compound, space group, method, formation energy from the elements [eV per atom]
FeK₂Se₂, Ibam, r2SCAN meta-GGA, -1.06
Ga₄Sr, I4/mmm, r2SCAN meta-GGA, -0.48
PtBa₂Te, R3̄m, r2SCAN+rVV10, -1.36
Hg2IBr3, Pmc21, r2SCAN+rVV10, -0.49